Calculated properties

## rhombohedral Y2La2Ba3O9 (space group R3)
MGGAC results
directionally averaged hole effective mass (harmonic mean): 1.426 m_e

## In3P2Sb (space group I-4m2)
r2SCAN results
ΔE_f: -0.3 eV per atom

## tetragonal BiPb2Sr (space group P4/mmm), (110) in-plane biaxial strain of +1.6%
HSE06 results
average v_F: 7.015 10⁵ m/s
E_strain: 2.783 meV/atom
half-trace of the in-plane stress tensor (compression negative): 1.069 GPa

## HfRu2B2 (space group I4/mmm)
HSE06 results
calculated band gap: 0.0 eV

## rhombohedral MgCaTe2 (space group R-3m), (0001) in-plane biaxial strain of -1.2%
PBEsol results
average volume per atom: 28 Å³ per atom

## trigonal Bi2O2S (space group P-3m1), (0001) biaxial strain, ε_∥ = +2%, ε_⊥ = 0
r2SCAN results
calculated lowest direct bandgap: 2.257 eV

## rhombohedral BiSc2NaO6 (space group R3), at 8 GPa
PET-MAD-S 1.6 (machine-learned potential) results
average volume per atom: 12 Å³ per atom

## RhNi (space group P4/mmm)
PBEsol results
bulk modulus K: 262 GPa

## stannite Cu2CdSnS4 (space group I-42m)
MS-PBEl results
ΔE_f: -0.3 eV per atom

## Y3InO (space group Pm-3m)
HSE12s results
density of states within about 0.4 eV of the Fermi energy: 0.584 states/eV per atom

## orthorhombic GaAgRhCa2 (space group Imm2)
HISS results
density of states within about 0.2 eV of the Fermi energy: 0.340 states/eV per atom

## Bi3AsSe3Te3 (space group R3m)
r2SCAN+D3(BJ) results
directionally averaged hole effective mass (harmonic mean): 0.253 m_e